DFT results

## CsCe2CuTe4 (space group Cmcm)
r2SCAN+rVV10 results
electrons per atom (filled shells, Cs 5p): 6.0
band centre from the valence band top (filled shells, Cs 5p): -8.63 eV
electrons per atom (filled shells, Ce 5d): 1.8
electrons per atom (filled shells, Ce 4f): 1.3
band centre from the valence band top (filled shells, Ce 4f): -0.13 eV
electrons per atom (filled shells, Cu 3d): 9.8

## ZrCd (space group P4/nmm)
r²SCAN results
elastic constant (C11): 131 GPa
elastic constant (C12): 50.8 GPa
elastic constant (C13): 76.1 GPa
elastic constant (C33): 113 GPa
elastic constant (C44): 51.6 GPa
elastic constant (C66): 24.1 GPa

## Ba4Au3Ga (space group Pmm2)
r²SCAN results
formation energy: -0.68 eV per atom

## Ba1 Ca1 Ga3 (space group Cmcm)
r²SCAN results
elastic constant (C11): 67.7 GPa
elastic constant (C12): 25.0 GPa
elastic constant (C13): 18.7 GPa
elastic constant (C22): 77.7 GPa
elastic constant (C23): 26.0 GPa
elastic constant (C33): 83.9 GPa

## CuPd2O5 (space group C2/c)
r²SCAN results
electron density of states mass: 1.6 m_e
effective density of conduction states at 300 K: 5.2e+19 per cm³
distance to the next conduction band of its spin: 0.04 eV
hole mass: 3.0 m_e
hole density of states mass: 3.9 m_e
effective density of valence states at 300 K: 2e+20 per cm³

## Ag4 Al3 Zn2 (space group C2/m)
r²SCAN results
shear modulus: 34.0 GPa
Young's modulus: 91.4 GPa
Poisson ratio: 0.35
density: 7.30 g/cm³
hydrostatic bulk modulus: 97.3 GPa
universal anisotropy index: 0.69

## Ba3 O6 Rh1 Sc1 (space group R-3c)
r²SCAN results
mean electron effective mass: 3.40 electron masses

## SrCaSi4 (space group P-3m1)
r²SCAN results
permittivity at 633 nm (ε1): 13
permittivity at 633 nm (ε2): 13

## C1 Y2 Zn1 (space group P6_3/mmc)
r²SCAN results
mean interband ε2 from 800 to 2500 nm: 26

## Cd1 F6 Ni1 Rh1 (space group P-31c)
r2SCAN+U results
net magnetic moment: 0.11 μB per atom

## F7 Ge1 In1 (space group P2_1)
r²SCAN results
mean Bader basin volume (In): 10.7 Å³
mean Bader basin volume (Ge): 5.4 Å³
mean Bader basin volume (F): 13.2 Å³

## Ag1 Cu2 F9 K3 (space group P-1)
r2SCAN+U results
energy above hull: 20 meV/atom
density: 4.11 g/cm³

## PdPtCu4 (space group Cmcm)
r²SCAN results
colour CIELAB (L*): 83
colour CIELAB (a*): 0.00
colour CIELAB (b*): 5
colour CIELAB (C*): 5

## Ag2 Ba1 In2 Sr1 (space group P-3m1)
r²SCAN results
states at the Fermi level: 0.66 per eV per atom

## Y2AuAl6Ge4 (space group R-3m)
r²SCAN results
elastic constant (C11): 155 GPa
elastic constant (C12): 59.8 GPa
elastic constant (C13): 50.1 GPa
elastic constant (C33): 153 GPa
elastic constant (C44): 55.1 GPa
elastic constant (C14): 12.6 GPa

## La6 Mn1 S14 Sn2 (space group P3)
r²SCAN results
mean electron effective mass: 3.40 electron masses

## B1 Mg2 Ni6 (space group Fm-3m)
r²SCAN results
absorption of a small sphere in water (400 to 700 nm): 23 μm²/μm³
absorption of a small sphere in water (700 to 1350 nm): 3.9 μm²/μm³

## C30H10Eu4O26 (space group P-1)
r2SCAN+rVV10 results
electrons per atom (filled shells, Eu 5d): 1.1
band centre from the valence band top (filled shells, Eu 5d): -4.28 eV
electrons per atom (filled shells, Eu 4f): 6.2
band centre from the valence band top (filled shells, Eu 4f): -1.14 eV
electrons per atom (filled shells, H 1s): 0.6
band centre from the valence band top (filled shells, H 1s): -5.86 eV

## manganese disulphide (space group Pmn2_1)
r2SCAN+rVV10 shifted to the HSE06 gap results
theoretical onset above band gap: 0.49 eV
onset of direct absorption at 10 per μm: 1.58 eV
direct absorption at 589 nm: 29 per μm
efficiency of an ideal solar cell 0.5 μm thick by direct absorption: 17.3 %

## Co1 Ni4 Ta1 (space group P6/mmm)
r²SCAN results
site moments (Ta): -0.16 μB
site moments (Co): 1.21 μB
site moments (Ni): 0.13 μB

## Ag3 La2 Pd2 (space group C2/m)
r²SCAN results
width of hyperbolic range: 0.00 eV
mean interband ε2 from 800 to 2500 nm: 30

## Ag3ZrF7 (space group Cm)
r2SCAN shifted to the HSE06 gap results
refractive index at long wavelengths: 1.69
electronic permittivity: 2.84
refractive index at 589 nm: 1.71
birefringence at long wavelengths: 0.051
birefringence at 589 nm: 0.061
Abbe number: 34

## Sm2O3 (space group P-3m1)
r²SCAN results
mean Bader basin volume (Sm): 15.5 Å³
mean Bader basin volume (O): 14.1 Å³

## erbium stannate pyrochlore
r2SCAN shifted to the HSE06 gap results
remark: 4f levels left out
refractive index at long wavelengths: 1.94
electronic permittivity: 3.75
refractive index at 589 nm: 1.97
Abbe number: 43
onset of direct absorption at 1 per μm: 5.14 eV
theoretical onset above band gap: 0.62 eV

## Cu4 Te4 Ti1 (space group I-42m)
r²SCAN results
distance to the next valence band: 0.00 eV

## LaAgCdAs2 (space group P3m1)
r²SCAN results
electrons per atom (filled shells, La 5d): 2.0
electrons per atom (filled shells, La 4f): 0.2
band centre from the valence band top (filled shells, La 4f): -1.52 eV
electrons per atom (filled shells, Ag 4d): 9.8
band centre from the valence band top (filled shells, Ag 4d): -4.52 eV
electrons per atom (filled shells, Cd 4d): 10

## C3 Ta1 V5 (space group C2/m)
r²SCAN results
states at Fermi level with spin-orbit coupling: 0.64 per eV per atom
cohesive energy with spin-orbit coupling: 6.43 eV/atom

## Ho1 Na2 S4 Sb1 (space group P2/m)
r²SCAN results
electron density of states mass: 0.71 m_e
effective density of conduction states at 300 K: 1.5e+19 per cm³
distance to the next conduction band: 0.55 eV
hole mass: 0.59 m_e
hole density of states mass: 0.89 m_e
effective density of valence states at 300 K: 2.1e+19 per cm³

## tetralithium pyrophosphate (space group P-1)
HSE06 results
theoretical least direct gap: 7.72 eV
theoretical band gap with spin-orbit coupling: 7.69 eV

## Ga1 Ir1 Pt1 Sc1 (space group Pmmm)
r²SCAN results
states at the Fermi level: 0.40 per eV per atom

## Rh2 Te1 (space group Pnma)
r²SCAN results
field gradient Vzz (Te): -6.83 ×10²¹ V/m²
field gradient's asymmetry (Te): 0.23

## La3 N1 Pt1 Te1 (space group P2_1/m)
r2SCAN+rVV10 results
nearest neighbours (La–N): 2.23 Å
nearest neighbours (La–Pt): 2.87 Å
nearest neighbours (La–Te): 3.36 Å